First-principles data

Within r2SCAN, MgCoRuP2 (space group I-4m2) is found to have a R at λ = 450 nm of 37 %, a R at λ = 550 nm of 54 %, a R at λ = 633 nm of 56 % and a R at λ = 650 nm of 54 %.
CuAuSb₃ (space group P6̄c2) was studied in r2SCAN, where its R at λ = 450 nm equals 66 %, its R at λ = 550 nm equals 76 %, its R at λ = 633 nm equals 79 % and its R at λ = 650 nm equals 80 %.